First-principles data

r²SCAN+rVV10 predicts that an In atom (bonded to 3 Ru of the surface) of reacted InCl3 (split into In (on Ru) and 3 × Cl (on Ru)) on (2×2)-O/Ru(0001) (0.25 ML, hcp hollow) (surface coverage 0.99 nm⁻²) (remark: other products may be lower) has a distance from In to the nearest surface Ru atom of 3.14 Å, a longest adsorbate–surface In–Ru bond of 3.15 Å and a vertical distance above the highest heavy atom of the adsorbate-free surface of 1.6 Å.